formula & space group & case & functional & d$_{max}$ from O to its first coordination shell [Å] & avg. transverse strain ε$_{T}$ [%] \\
\hline
Ta$_{2}$O$_{5}$ & Cmmm, No. 65 & -1.5% uniaxial strain along [100] & DFT-PBE & 2.245 & 0.452 \\